AlB3N3As (space group Pm) by DFT-r2SCAN → a-axis length 5.022 angstrom, length of lattice vector b 2.685 angstrom, lattice parameter c 6.116 angstrom
GeMg2N4Sn (space group Pmn2_1), silicon incorporated on the tin sublattice (SiSn), 1 in 4 by DFT-r2SCAN → a-axis length 6.431 angstrom, length of lattice vector b 5.821 angstrom, lattice parameter c 5.266 angstrom, average nearest-neighbor distance at the 4-coordinate dopant site 1.790 angstrom, volumetric strain based on volume per atom -3.280 %
SrScP, (100) film, about 10 Å thick (on the ordered crystal's own axes) by DFT-PBEsol → a-axis length 4.157 angstrom, length of lattice vector b 9.429 angstrom, mean nearest-neighbor separation 2.777 angstrom, separation of the outermost nuclei along the surface normal 8.748 angstrom
YScIrNi (space group F-43m) by DFT-r2SCAN → a-axis length 6.592 angstrom
Co3NiTi2 (space group R-3m), scandium incorporated on the titanium sublattice (ScTi), 1 in 8 by DFT-r2SCAN → a-axis length 4.676 angstrom, lattice parameter c 11.99 angstrom, average nearest-neighbor distance at the 16-coordinate dopant site 2.849 angstrom, volumetric strain based on volume per atom 5.524 %
CoPtSi (space group P4/nmm) by DFT-r2SCAN → a-axis length 3.574 angstrom, lattice parameter c 5.910 angstrom, ρ 12.41 g/cm^3, mean nearest-neighbor separation 2.297 angstrom, Co–neighbour distance averaged over the 12 closest atoms 2.529 angstrom
HfO5W (space group Cc) by DFT-r2SCAN → a-axis length 13.02 angstrom, length of lattice vector b 4.874 angstrom, lattice parameter c 5.622 angstrom
β-B4HgO7 by DFT-r2SCAN → a-axis length 10.68 angstrom, length of lattice vector b 4.390 angstrom, lattice parameter c 4.194 angstrom
AlIn2N3 (space group R3), carbon incorporated on the nitrogen sublattice (CN) (site 2 of 4), 1 in 24 by DFT-r2SCAN → a-axis length 5.864 angstrom, lattice parameter c 16.64 angstrom, average nearest-neighbor distance at the 4-coordinate dopant site 2.094 angstrom, volumetric strain based on volume per atom 0.483 %
AlC2InNb4 (space group Amm2) by DFT-r2SCAN → a-axis length 14.21 angstrom, length of lattice vector b 3.140 angstrom, lattice parameter c 5.446 angstrom, ρ 7.348 g/cm^3, mean nearest-neighbor separation 2.377 angstrom, In–neighbour distance averaged over the 12 closest atoms 3.089 angstrom
RhTi2 (space group I4/mmm), tantalum incorporated on the titanium sublattice (TaTi), 1 in 18 by DFT-r2SCAN → a-axis length 3.052 angstrom, lattice parameter c 9.842 angstrom, average nearest-neighbor distance at the 14-coordinate dopant site 2.903 angstrom, volumetric strain based on volume per atom 0.498 %
Al4Co2CuNi (space group Pmm2), rhodium incorporated on the cobalt sublattice (RhCo) (site 1 of 2), 1 in 8 by DFT-r2SCAN → a-axis length 2.839 angstrom, length of lattice vector b 4.085 angstrom, lattice parameter c 8.211 angstrom, average nearest-neighbor distance at the 8-coordinate dopant site 2.531 angstrom, volumetric strain based on volume per atom 1.201 %
α-C3Mg2, rhenium incorporated on the magnesium sublattice (ReMg), 12.5% Re by DFT-r2SCAN → a-axis length 5.201 angstrom, length of lattice vector b 6.507 angstrom, lattice parameter c 3.638 angstrom, average nearest-neighbor distance at the 5-coordinate dopant site 2.099 angstrom, volumetric strain based on volume per atom -1.701 %
Au2In (space group I4/mmm) by DFT-r2SCAN → a-axis length 3.723 angstrom, lattice parameter c 8.417 angstrom
Bi2Co2ScTa (space group Pmn2_1), lutetium incorporated on the scandium sublattice (LuSc), 1 in 4 by DFT-r2SCAN → a-axis length 4.325 angstrom, length of lattice vector b 8.658 angstrom, lattice parameter c 6.124 angstrom, average nearest-neighbor distance at the 10-coordinate dopant site 2.947 angstrom, volumetric strain based on volume per atom 0.911 %
O4Pb3 (space group Pbam), cobalt incorporated on the lead sublattice (CoPb) (site 1 of 2), 1 in 12 by DFT-r2SCAN → a-axis length 6.918 angstrom, length of lattice vector b 9.781 angstrom, lattice parameter c 3.366 angstrom, average nearest-neighbor distance at the 6-coordinate dopant site 1.933 angstrom, volumetric strain based on volume per atom -4.572 %
wolframite InNbO4, aluminum incorporated on the indium sublattice (AlIn), 12.5% Al by DFT-HSE06 → a-axis length 4.796 angstrom, length of lattice vector b 5.753 angstrom, lattice parameter c 5.110 angstrom, average nearest-neighbor distance at the 6-coordinate dopant site 1.973 angstrom, volumetric strain based on volume per atom -2.190 %
SSb2Te2 (space group R3m), bismuth incorporated on the tellurium sublattice (BiTe) (6-fold site), under +1.2% of biaxial strain in the (0001) plane, 12.5% Bi by rev-vdW-DF2 → a-axis length 4.234 angstrom, lattice parameter c 28.69 angstrom, average nearest-neighbor distance at the 6-coordinate dopant site 3.170 angstrom, volumetric strain based on volume per atom -0.100 %
BaGe7P12 (space group R-3), tin incorporated on the germanium sublattice (SnGe) (6-fold site), 1 in 14 by DFT-r2SCAN → a-axis length 12.79 angstrom, lattice parameter c 9.356 angstrom, average nearest-neighbor distance at the 6-coordinate dopant site 2.690 angstrom, volumetric strain based on volume per atom 1.221 %
Ge2Mn3SiZr3, (10-10) slab, about 11 Å thick (on the ordered crystal's own axes) by DFT-PBEsol → a-axis length 3.774 angstrom, length of lattice vector b 6.558 angstrom, mean nearest-neighbor separation 2.543 angstrom, separation of the outermost nuclei along the surface normal 10.02 angstrom
K2O6SnTi (space group P4mm), lead incorporated on the tin sublattice (PbSn), 1 in 4 by DFT-r2SCAN → a-axis length 3.743 angstrom, lattice parameter c 11.40 angstrom, average nearest-neighbor distance at the 5-coordinate dopant site 2.119 angstrom, volumetric strain based on volume per atom 1.138 %
C3Mo2V2 (space group C2/m) by DFT-r2SCAN → a-axis length 9.765 angstrom, length of lattice vector b 2.976 angstrom, lattice parameter c 5.179 angstrom, ρ 7.373 g/cm^3, mean nearest-neighbor separation 2.043 angstrom, conventional unit cell angle β 99.14 °
AlCoHf (space group P31m) by DFT-r2SCAN → a-axis length 6.829 angstrom, lattice parameter c 3.379 angstrom
hexagonal La2O3 (space group P-3m1) by DFT-r2SCAN → a-axis length 3.931 angstrom, lattice parameter c 6.120 angstrom; vs expt.: a = 3.938, c = 6.136 Å (hexagonal)